Computed values

compound & symmetry & system & method & average nearest-neighbor distance [Å] & mean Ca-site bond distance (CN = 3) [Å] \\
\hline
CaRuN₂ & R3m, no. 160 & keeping the PbRuN₂ lattice & rev-vdW-DF2 & 1.989 & 2.200 \\